First-principles data

| formula | space group | case | method | result |
|---|---|---|---|---|
| Sb2Te3 | R-3m | Sb-site Zn (Zn(Sb)) | the study of a defect (r2SCAN+rVV10, against HSE06's band edges) | defect formation enthalpy at mid-gap EF under the growth conditions most favourable to the defect 0.20 eV; defect formation energy E_f (most stable site, EF at mid-gap, growth conditions favoring the defect) 0.20 eV |
| BaTi6O13 | P-1 | Sc on Ti's site | the study of a defect (r2SCAN, against HSE06's band edges) | defect formation enthalpy at mid-gap EF under the growth conditions most favourable to the defect 0.74 eV |
| Hg3CdTe4 | P-43m | S in an interstitial position (S(i)) | the study of a defect (r2SCAN+rVV10, against HSE06's band edges) | defect formation enthalpy at mid-gap EF under the growth conditions most favourable to the defect 1.63 eV; interstitial formation energy at mid-gap (elemental reference) 1.09 eV |
| ferroelectric orthorhombic HfO2 | - | Cu in an interstitial position (Cu(i)) | the study of a defect (r2SCAN, against HSE06's band edges) | defect formation enthalpy at mid-gap EF under the growth conditions most favourable to the defect 3.63 eV; interstitial formation energy at mid-gap (elemental reference) 3.63 eV |